Simulation summary

We ran HISS on hexagonal GeRhSc [P-62m, No. 189] (under uniaxial strain of -1.6% in the [11-20] direction) and found that its theoretical energy gap is 0.00 eV.
We ran LDA on Al3NiPt [P3m1] and found that its theoretical energy gap is 0.00 eV.